DFT results

formula & symmetry & theory & remark & result \\
\hline
Al2S3 & C2/m & rVV10 & without LO-TO splitting & highest optical phonon frequency at Γ 520 cm⁻¹ \\
ZrPdSi & Pnma, #62 & PBEsol & - & B$_{0}$ 177 GPa \\